First-principles data

crystal	case	functional	remark	BE(Cl 2p3/2) relative to E_vac of the surface prior to adsorption (single-line experimental calibration) [eV]
bare, unpassivated (0001) surface of the α polymorph of Al₂O₃	Cl atom (in BCl2; bonded to B, and to Al of the surface; one of 2 alike) of reacted BCl3 (split into BCl2 (on Al and O) and Cl (on Al)), coverage 0.73 × 10¹⁴ cm⁻²	r²SCAN ΔSCF on r²SCAN+rVV10 geometries	its lab check passed, but had no case like this; other products may be lower	204.91